DFT results

hexagonal CaHg₃ in P6₃/mmc by r2SCAN meta-GGA → formation energy -0.43 eV per atom [experiment: formation enthalpy = -180 kJ/mol, or -0.466 eV/atom (298 K, Knudsen effusion mass spectrometry)]
tetragonal AgZn₂BO₄ in I4̄2m by HSE06 hybrid DFT → formation energy -1.54 eV per atom